gas-phase dissociative ionization e⁻ + HfCl3(SMe) → HfCl3 + SMe⁺ + 2 e⁻ by B2GP-PLYP-D3(BJ)//ωB97X-D3(BJ) (remark: not checked against measurements) => thermochemical threshold energy at 0 K 13.09 eV
bare TiN(100), tricarbonyl(trimethylenemethane)ruthenium adsorbed on a full inhibitor layer of ethanol (bound by EtOH → C2H5O* + ½ H2; 6.7 per nm²), less one molecule per cell,, 1.78 nm² cell by r2SCAN+rVV10 (remark: not checked against measurements) => molecular adsorption energy (negative if bound) -0.60 eV
surface-hydroxylated m-HfO2(-111), θ(terminal OH) = 2.3 nm⁻², θ(bridging OH) = 2.3 nm⁻², etch step *Hf + *OH + HF(g) + H2O(g) → *Hf-F + H2O(g) + H2O(g) (HF turning OH into H2O, with H2O as the proton's relay), 1.31 nm² cell by HSE06-D3(BJ)//r2SCAN+rVV10 (remark: not checked against measurements) => co-adsorption energy of both molecules before reaction (negative if bound) -2.10 eV, reaction energy (from the separated reactants to the separated products) -0.17 eV, reaction energy (from the separated reactants to the separated products, at the best site found) -0.52 eV, reaction energy (from the separated reactants to the adsorbed products, before desorption) -2.53 eV
substitutional C at a site 4.6 Å below the Nb(110) surface, C relaxes off the site by r2SCAN+rVV10 on rescaled rev-vdW-DF2 geometries (remark: the same calculation in rev-vdW-DF2 missed its lab check on pure metals) => substitution energy (C taken from gaseous CH4 minus 2 H2, Nb returned to solid Nb) 3.13 eV
polar orthorhombic (Pca21) HfO2 with Al on 12.5% of the cation sites and compensating vacancies on 3.12% of the O sites, stress-free, one quasi-random Hf28Al4O62 cell, single domain, axis 1 the long one and 3 along the polarization as counted from fluorite by HSE06 hybrid DFT (remark: not checked against measurements; a more distorted form of the stress-free polar phase is lower) => elastic constant C11 224 GPa, elastic constant C22 374 GPa, elastic constant C33 339 GPa, elastic constant C23 124 GPa, elastic constant C13 40 GPa, elastic constant C12 107 GPa
zinc-blende GeSi (F-43m), interstitial Ni, in the growth that favours it most, with chemical potentials relative to the elements of -1.05 eV for Ni by r2SCAN with HSE06 band edges (remark: a lower state may be missing; the defect may not keep this charge in a larger cell; not checked against measurements) => formation energy with Fermi level at valence band top (charge +2) 2.47 eV, formation energy with Fermi level at valence band top (charge +1) 2.25 eV, formation energy with Fermi level at valence band top (charge -1) 3.62 eV
amorphous InGaZnO4 of low density (5.24 g/cm³), O atom (bonded to 3 In at 2.00 to 2.15 Å), defect-free, quenched sample 1 by LAK on r2SCAN geometries (remark: such values missed their lab check; a learned potential made the glass) => quadrupole coupling C_Q of ¹⁷O -4.34 MHz
amorphous SiO2 slab bearing 4.1 OH per square nanometer of surface, band of the bend of OH bonded to Si (mixed with the Si-O stretch of OH bonded to Si; the higher in wavenumber of 2 such; 2 modes per cell) at the reacting site before the step O-H* + O-MoCl4* → (O)2MoCl3* + HCl (earlier: MoCl5 binds at O-H and loses Cl as HCl), 1.5 nm² cell by DFT (PBEsol) (remark: such values missed their lab check in r2SCAN+rVV10; one small patch, and a learned potential made the glass) => harmonic wavenumber (intensity-weighted mean) 873 cm-1
aqueous reaction in which HO2⁻ oxidizes the silicon–silicon bond of Si(OH)2-Si on an edge of the hydrogen-capped ten-silicon cage representing the silicon (100) face, 3 further explicit waters, etchant at 1 mol/L, multistep oxidation by ωB97M-V/SMD//B3LYP-D4 (remark: this method missed its lab check) => gas-phase electronic part of the Gibbs energy barrier at 25 °C 30.4 kJ/mol, continuum solvation part of the Gibbs energy barrier at 25 °C 4.8 kJ/mol, zero-point part of the Gibbs energy barrier at 25 °C -4.3 kJ/mol, thermal enthalpy part of the Gibbs energy barrier at 25 °C -0.9 kJ/mol, entropic (-TΔS) part of the Gibbs energy barrier at 25 °C 2.7 kJ/mol
4-layer WSe2 with AbA BcB CbC BaB stacking, sites lettered from the bottom, anions in capitals by rev-vdW-DF2 with spin-orbit coupling (remark: not checked against measurements) => share of the conduction band minimum on layer 1 from the bottom 37 %, share of the conduction band minimum on layer 2 from the bottom 46 %, share of the conduction band minimum on layer 3 from the bottom 15 %, share of the conduction band minimum on layer 4 from the bottom 2 %
D513 Ni2Al3(11-20) with one adsorbed C atom per cell, 135 Å² surface cell by r2SCAN meta-GGA => mean Al-C bond length between added atoms and the substrate 2.08 Å, mean Ni-C bond length between added atoms and the substrate 1.89 Å
Ge–H oxidation reaction of GeH(GeH3)2-H (a model cluster for germanium) with the HO2⁻ ion in aqueous solution, 4 further explicit waters, etchant at 1 mol/L, one-step oxidation by LC-ωPBE-D3(BJ)/SMD//B3LYP-D4 (remark: this method missed its lab check) => Gibbs energy of the reactant complex relative to the separated reactants (25 °C) 15.5 kJ/mol, Gibbs energy of the transition state relative to the separated reactants (Ge-O forms, H-O forms, Ge-H breaks and O-O breaks, 25 °C) 153.9 kJ/mol, Gibbs energy of the product complex relative to the separated reactants (25 °C) -335.0 kJ/mol